Simulation summary

the RPA on the bulk modulus (on r²SCAN's orbitals) gives Hf2TaGe2 (P4/mbm) a RPA bulk modulus of 169 GPa.